Measurements on BeI2 (phase not stated) find a formation enthalpy of -189 kJ/mol (298 K). r2SCAN+rVV10 gives alpha-BeI2 in Ibam a formation energy from the elements of -0.64 eV per atom.